DFT (PBEsol) gives the (11-20) surface of Cr2NbMoN4 (P3m1) (5.6 Å film) (remark: doubtful) a specific surface energy of 2.60 J/m2. HSEsol predicts that the (001) surface of AuSn (Pnma) (5.6 Å film) has a density of states within about 0.4 eV of the Fermi energy of 0.435 states/eV per atom.